r2SCAN run on La4Ir6O19 [I23], (321) surface (remark: may be polar) finished: surface formation energy = 1.4 J m-2